Simulation summary

- Ni$_3$Cu$_3$Sn$_2$ [Pm], uniaxially strained by -3% along [100]: DFT-PBE lattice parameter along the a axis 4.421 Å, cell parameter along the b axis 4.357 Å, c 5.656 Å, ρ 9.208 g/cc, ⟨d$_{NN}$⟩ 2.565 Å, shortest Cu nearest-neighbour distance 2.538 Å
- HfSiC$_2$ [P3m1]: WC effective mass of electrons 0.69 m₀
- Ti$_3$LaB [Pm-3m]: DFT (LDA) ρ 5.714 g/cc, ⟨d$_{NN}$⟩ 2.383 Å, lattice parameter along the a axis 4.401 Å, ⟨d⟩ from the Ti site to its 2 NNs 2.201 Å
- BeLa2Sb2S [P-6m2]: DFT-PBE (remark: doubtful: the gap is so narrow that the bands may be inverted) effective mass of electrons 0.54 m₀
- vanadium dihydride [Fm-3m], same cell size and shape as TiH$_2$: DFT-PBEsol net magnetization 0.0 μB/atom
- MgZn$_5$O$_6$ [R3], biaxially strained by +2% in the (0001) plane: HSE06@PBE calculated E$_g$ 2.8 eV
- GaAl5P3As3 [P3m1]: DFT-r2SCAN effective mass of electrons 0.36 m₀
- hexagonal-diamond germanium [P6$_3$/mmc]: MACE-MPA-0 (machine-learned potential) c$_{44}$ 41.49 GPa, isotropic Poisson ratio (VRH) 0.246, empirically estimated Vickers hardness 7.097 GPa, isotropic aggregate V$_P$ 5.222 km s⁻¹, polycrystalline transverse sound velocity 3.031 km s⁻¹, Debye temperature derived from elastic moduli 349.2 K; vs experiment: Ge (Fd-3m): Poisson's ratio = 0.28, longitudinal speed of sound = 5.18 km/s (293 K), transverse speed of sound = 3.1 km/s (293 K), Debye temperature = 374 K (pure); Ge (diamond, Fd-3m): Knoop hardness = 800 kgf/mm² (298 K)
- Mg$_2$AsCl [R3m], biaxially strained by -1.5% in the (0001) plane: LAK atomic volume 26 A^3/atom
- ordered Hf$_{0.5}$Ti$_{0.5}$O$_2$ [P-4m2], same cell size and shape as HfZrO$_4$: DFT-PBE (remark: without LO-TO splitting) highest phonon wavenumber at q = 0 (without LO–TO splitting) 615 cm⁻¹
- B19′ NiTi: DFT-r2SCAN lowest zone-centre optic mode frequency (negative when imaginary) 155.0 cm⁻¹
- InBSb2 [P3m1]: PET-OMat-S (machine-learned potential) (remark: without LO-TO splitting) highest phonon wavenumber at q = 0 (without LO–TO splitting) 455 cm⁻¹
- NbW$_3$S$_7$Se [Cm], uniaxially strained by -2% along [100]: PBE+D3(BJ) lattice parameter along the a axis 24.29 Å, cell parameter along the b axis 3.210 Å, c 5.560 Å, ρ 7.432 g/cc, ⟨d$_{NN}$⟩ 2.420 Å, shortest W nearest-neighbour distance 2.401 Å
- marcasite-type ruthenium diantimonide [Pnnm], biaxially strained by +2% in the (001) plane: DFT-PBEsol lowest zone-centre optic mode frequency (negative when imaginary) 86.00 cm⁻¹
- L12 AuCu$_3$, uniaxially strained by +1% along [001]: DFT-r2SCAN (remark: without LO-TO splitting) highest phonon wavenumber at q = 0 (without LO–TO splitting) 222 cm⁻¹
- ScInAlGaN$_4$ [Imma], biaxially strained by -0.8% in the (010) plane: DFT-PBEsol atomic volume 10 A^3/atom
- Ta$_2$MoCo$_9$ [R-3m]: EAM (force field) atomic volume 12 A^3/atom
- Mg$_{14}$AlSb [P-6m2]: DFT-PBE average DOS within approximately ±0.4 eV of the Fermi level 0.409 states/eV per atom
- Ba$_2$OTe [R-3m], ε$_{biax}$ = +1.5% in the (11-20) plane, all other strains zero: HSE06@PBE calculated E$_g$ 1.7 eV; vs experiment: unstrained Ba2OTe (P4/nmm): optical gap = 3.0 eV (approximate value)
- Li$_4$HfCO$_6$ [C2]: DFT-r2SCAN formation enthalpy -2.4 eV atom⁻¹
- MnCoNi6 [P4/mmm]: vdW-DF-C09 average DOS within approximately ±0.2 eV of the Fermi level 1.211 states/eV per atom, DOS spin polarization near E$_F$ -58.43 %, maximum local spin moment 3.200 μB
- BiAlO$_3$ [P6$_3$/mmc]: DFT-r2SCAN atomic volume 13 A^3/atom
- HfNb$_4$C$_2$N$_3$ [R3m], biaxially strained by +1.6% in the (0001) plane: PET-OMat-S (machine-learned potential) E$_{strained}$ − E$_{unstrained}$ 6.579 meV/atom, avg. in-plane stress (+ = tension) 5.954 GPa
- InGaSbBi [R3m], ε$_{biax}$ = +3% in the (10-10) plane, all other strains zero: DFT-PBEsol ⟨d$_{NN}$⟩ 2.804 Å, shortest In nearest-neighbour distance 2.888 Å, longest center-to-vertex distance in the In coordination polyhedron 2.902 Å
- scandium oxide [C2/m], uniaxially strained by -2.4% along [001]: DFT-r2SCAN longest center-to-vertex distance in the Sc coordination polyhedron 2.372 Å, mean transverse normal strain 0.548 %
- MgZnSn$_2$O$_6$ [R3]: rigid-ion Morse (force field) (remark: without LO-TO splitting) highest phonon wavenumber at q = 0 (without LO–TO splitting) 753 cm⁻¹
- rock-salt germanium carbide: rSCAN average DOS within approximately ±0.2 eV of the Fermi level 0.388 states/eV per atom, avg. Fermi velocity v$_F$ 7.094 10⁵ m/s, energy relative to the P63mc phase 919.3 meV/atom
- KLaSn$_2$O$_6$ [Fm-3m]: DFT-PBEsol atomic volume 13 A^3/atom
- LiBiO2 [P4mm]: PBE+D3(BJ) lattice parameter along the a axis 3.939 Å, c 3.571 Å, ρ 7.433 g/cc, ⟨d$_{NN}$⟩ 2.051 Å
- GaBP$_2$ [I2$_1$2$_1$2$_1$]: WC (remark: doubtful: it includes the strain energy of another functional's geometry) formation enthalpy -0.2 eV atom⁻¹
- InVSe4 [P21/c]: DFT-PBEsol formation enthalpy -0.4 eV atom⁻¹
- Zr$_2$Ni [I4/mcm], at 2 GPa: DFT-PBEsol (remark: without LO-TO splitting) highest phonon wavenumber at q = 0 (without LO–TO splitting) 234 cm⁻¹